Fe1 Ni2 Te3 (space group R-3c) was studied in LDA (remark: doubtful: it includes the strain energy of another functional's geometry), where its energy of mixing from FeTe and NiTe in the P63/mmc structure equals 32.08 meV/atom.